GGA-PBE predicts that the (100) surface plane of platinum palladium silicide PtPdSi₂ [Pmn2₁, #31] (3.6 Å thin film) has a mean distance to the nearest neighbour of 2.431 Å, a distance between the film's outermost nuclei of 2.551 Å and a shortest distance between two atoms of 2.431 Å.
GGA-PBEsol gives the (112̄0) surface plane of cobalt germanide Co₃Ge₂ [P6̄m2, #187] (3.9 Å thin film) a work function of 4.84 eV.
GGA-PBE gives the neutral H interstitial (Hᵢ) in Ti₂HfCN₂ [I4/mmm, #139] (30-site supercell) a density of states within about 0.4 eV of the Fermi level of 0.357 states/eV per atom.
HSE06@PBE predicts that an ultrathin sheet of Mo₄Se₇S [R3m, #160] (2 layers thick) (remark: doubtful) has an ionization potential of 5.14 eV.
GGA-PBEsol predicts that Tl₂VCS [P6̄m2, #187] has a density of states within about 0.2 eV of the Fermi level of 0.587 states/eV per atom, a spin polarisation near the Fermi level of 62.66 %, a shear modulus (Hill average) of 25.44 GPa, a Young's modulus (Hill average) of 69.00 GPa, an elastic constant C11 of 125.4 GPa and an elastic constant C12 of 77.36 GPa.
HSE06 hybrid DFT gives an ultrathin sheet of GeI₂ a theoretical band gap of 2.80 eV.
PW91 gives the (010) surface plane of magnesium cadmium zinc oxide MgCdZn₂O₄ [Amm2, #38] (8.0 Å thin film) a work function of 5.05 eV.
GGA-PBEsol predicts that a Mo-for-W substitution (Mo_W) in manganese tungsten oxide MnWO₄ [P2/c, #13] (sublattice concentration 1/4) has a theoretical widest gap near the Fermi level of 0.219 eV and a theoretical gap between filled and empty levels of 0.219 eV.
GGA-PBE predicts that the (11-20) surface of delta-WN [P-6m2] (8.6 Å film) has a surface energy of 1.68 J/m2.
WC gives the (001) surface plane of CoNi₄ intermetallic [C2/m, #12] (5.2 Å thin film) a magnetic moment of 0.91 μB/atom.
r2SCAN meta-GGA gives a Pd-for-Ag substitution (Pd_Ag) in L12 AgAu₃ (sublattice concentration 1/8) a substitution energy of -0.14 eV.
DFT-LDA predicts that a Ge-for-Ga substitution (Ge_Ga) in gallium aluminum oxide GaAl₃O₆ [R3, #146] (sublattice concentration 1/4) has a net spin moment of the cell of 0.927 μB and a largest spin moment on one atom of 0.311 μB.
GGA-PBE predicts that the cesium rubidium fluoride Cs₄RbF₅ [C2/m, #12] has a lattice constant a of 14.17 Å, a lattice constant b of 4.268 Å, a lattice constant c of 10.47 Å, a density of 4.290 g/cm³, a mean distance to the nearest neighbour of 2.971 Å and a β of the conventional cell of 119.5 °.
GGA-PBEsol gives the (110) surface plane of hafnium tantalum carbide HfTaC₂ [P4/mmm, #123] (6.8 Å thin film) a work function of 3.38 eV.
r2SCAN meta-GGA predicts that rock-salt NbC [Fm3̄m, #225] has a density of states within about 0.4 eV of the Fermi level of 0.349 states/eV per atom.
GGA-PBEsol predicts that the sodium lithium tantalum oxide NaLiTa₂O₆ [R3, #146] has a theoretical widest gap near the Fermi level of 3.308 eV and a theoretical gap between filled and empty levels of 3.308 eV.
GGA-PBEsol gives α-V₂O₅ [Pmmn, #59] a formation energy of -2.34 eV/atom. As measured, it has a formation enthalpy of -1550.6 kJ/mol (298.15 K, combustion calorimetry).
GGA-PBE gives Pb₆CdHgSe₂Te₆ [Imm2, #44] (remark: doubtful: it includes the strain energy of another functional's geometry) an energy of mixing from Pb3HgSeTe3 and Pb3CdSeTe3 in the Amm2 structure of -0.043 meV/atom.
MACE-MPA-0 (machine-learned potential) predicts that the hafnium titanium oxide HfTi₃O₈ [Immm, #71] has a volume of 11.2 Å³/atom.
DFT-LDA gives the (11-20) surface of In2PSb [P3m1] (6.5 Å film) a mean distance to the nearest neighbour of 2.580 Å, a distance between the film's outermost nuclei of 5.126 Å and a shortest distance between two atoms of 2.486 Å.
B3LYP predicts that SnGeO₄ [P2/c, #13] has a theoretical widest gap near the Fermi level of 3.802 eV and a theoretical gap between filled and empty levels of 3.802 eV.
PBE+D2 predicts that a sheet of MoSeTe [P-3m1] (3 layers) (remark: doubtful) has an electron affinity of 4.42 eV.
PBE+D3(BJ) gives the hafnium zirconium selenide Hf₂ZrSe₆ [P3̄1m, #162] a lattice constant a of 6.447 Å, a lattice constant c of 6.064 Å, a density of 7.015 g/cm³, a mean distance to the nearest neighbour of 2.671 Å and a mean spacing of the layers of 6.064 Å.
r²SCAN+rVV10 gives InAlAsBi [Cm, #8] a volume of 29.9 Å³/atom.